Calculated properties

* Mg segregant at the Ti-terminated Ru(0001)/TiN(111) coincidence interface, most stable site, one solute atom per 1.01 nm², matched at 16:13 surface cells, rotated by 13.9°, TiN strained by 0.3% and 0.3%: r²SCAN (remark: an idealized interface, with no sites tried inside the TiN) r_min(Mg–Ru) measured from the solute 2.68 Å, Q_Bader(Mg solute) 1.60 e, Hirshfeld magnetic moment of the Mg solute 0.00 Bohr magnetons, volume of the Voronoi polyhedron around the Mg solute 14.3 Å3